monoclinic Sr2Cu (C2/m, #12) | r²SCAN+rVV10 | plasma frequency 2.81 eV | rms Fermi velocity 4.26 ×10⁵ m/s | resistivity times mean free path 28.6 ×10⁻¹⁶ Ω m² | lowest plasma frequency 2.65 eV | highest plasma frequency 3.10 eV | resistivity times mean free path along best axis 24.7 ×10⁻¹⁶ Ω m²
cubic ScCo3B (Pm-3m, #221) | r2SCAN | volume 11.4 Å³ per atom
monoclinic CsRbGeSe2S (C2/m, #12) | r²SCAN+rVV10 | electron mass (at 19° from the normal to the bc plane) 0.99 m_e | electron mass (along b) 1.5 m_e | electron mass (at 19° from c) 2.4 m_e
hexagonal Mg5Rh2 (P63/mmc, #194) | r2SCAN | elastic constant (C11) 114 GPa | elastic constant (C12) 56.9 GPa | elastic constant (C13) 54.7 GPa | elastic constant (C33) 130 GPa | elastic constant (C44) 40.0 GPa
trigonal Ba3Cu2RuO9 (P-3m1, #164) | r2SCAN | magnetisation 0.11 T | spin polarisation at Fermi level 86 %
SrPd6As2 (P4/mmm) | r2SCAN | mean interband ε2 from 800 to 2500 nm 39
orthorhombic IrPdSn2 (Pmc21, #26) | r2SCAN | interband ε2 (0.5 eV) 34 | interband ε2 (0.75 eV) 45 | interband ε2 (1 eV) 53 | interband ε2 (1.25 eV) 32 | interband ε2 (1.5 eV) 23 | interband ε2 (2 eV) 18
monoclinic SrCaCuF6 (C2/c, #15) | r²SCAN+U | nearest neighbours (Cu–F) 1.91 Å | nearest neighbours (Ca–F) 2.22 Å | nearest neighbours (Sr–F) 2.42 Å
monoclinic SrY3Fe4O12 (Pm, #6) | HSE06 | sizes of the largest moments within atomic spheres (Fe) 3.91 μB | sizes of the largest moments within atomic spheres (O) 0.14 μB
TiPt2 (Cmcm) | r2SCAN | mean interband ε2 from 800 to 2500 nm 31
monoclinic Na2AgOsCl8 (P2/m, #10) | r²SCAN+rVV10 shifted to the HSE06 gap | calculated onset above band gap 0.01 eV | onset of direct absorption at 10 per μm 0.49 eV | direct absorption at 589 nm 5.1 per μm | efficiency of an ideal solar cell 0.5 μm thick by direct absorption 10.4 %
Ta7Nb5 (Immm) | r2SCAN | absorption of a small sphere in water (400 to 700 nm) 16 μm²/μm³ | absorption of a small sphere in water (700 to 1350 nm) 4.1 μm²/μm³
NaZn2InCl6 (C2/c) | r²SCAN+rVV10 | calculated least direct gap 3.49 eV
rhombohedral Pd4PtSn10 (R-3m, #166) | r2SCAN (remark: metallic, and in good metals electrons carry most of the heat) | bulk over shear modulus 3.55 | longitudinal sound speed 3.83 km/s | transverse sound speed 1.73 km/s | mean sound speed 1.95 km/s | Debye temperature 205 K | minimum lattice thermal conductivity 0.51 W/(m K)
rhombohedral K4TlY3O8 (R-3m, #166) | r2SCAN | electrons per atom (filled shells, K 3p) 6.0 | band centre from the valence band top (filled shells, K 3p) -12.24 eV | electrons per atom (filled shells, Tl 6s) 0.9 | band centre from the valence band top (filled shells, Tl 6s) -4.89 eV | electrons per atom (filled shells, Tl 6p) 0.7 | band centre from the valence band top (filled shells, Tl 6p) -2.22 eV
SrCoZnP (P4/nmm) | r²SCAN+rVV10 | site moments (Co) 0.54 μB